DFT results

crystal	case	functional	average Z*_Born(Ho) [e]	average Z*_Born(Hf) [e]	average Z*_Born(Zr) [e]	average Z*_Born(O) [e]
monoclinic Hf₀.₅Zr₀.₅O₂, space group P21/c, doped with holmium (6.25% of cation sites) and containing 1.56% compensating oxygen vacancies	zero pressure, one Hf₁₅Zr₁₅Ho₂O₆₃ SQS	r2SCAN+rVV10	3.89	5.14	5.23	-2.59